Computed values

Within r2SCAN, a (001) film of InVO4 (about 7 Å thick) is found to have an ionization potential of 6.7 eV.